Computed values

## LaSbTe₃ (Pm)
r²SCAN+rVV10 results
average volume per atom: 32.3 A^3/atom